Computed values

r2SCAN meta-GGA run on NbRuRhAl (#99) finished: bulk resistivity × MFP, basal plane = 10.39 10⁻¹⁶ Ω m², c-axis resistivity–mean free path product = 12.29 10⁻¹⁶ Ω m²
DFT (PBE) run on hexagonal tungsten carbide, under biaxial strain of +3% in the (0001) plane finished: bulk resistivity × MFP, basal plane = 21.38 10⁻¹⁶ Ω m², c-axis resistivity–mean free path product = 36.22 10⁻¹⁶ Ω m², strain energy Es = 47.32 meV/atom, average in-plane normal stress (+ tensile, − compressive) = 22.59 GPa
DFT (PBE) run on face-centered cubic titanium, under biaxial strain of -0.8% in the (111) plane finished: bulk resistivity × MFP, basal plane = 5.508 10⁻¹⁶ Ω m², c-axis resistivity–mean free path product = 5.293 10⁻¹⁶ Ω m², strain energy Es = 1.349 meV/atom, average in-plane normal stress (+ tensile, − compressive) = -1.782 GPa
r2SCAN meta-GGA run on beta′-MgAg, (001) in-plane biaxial strain of +4.5%, no out-of-plane cell relaxation finished: bulk resistivity × MFP, basal plane = 9.610 10⁻¹⁶ Ω m², c-axis resistivity–mean free path product = 9.639 10⁻¹⁶ Ω m², strain energy Es = 30.42 meV/atom, average in-plane normal stress (+ tensile, − compressive) = 5.546 GPa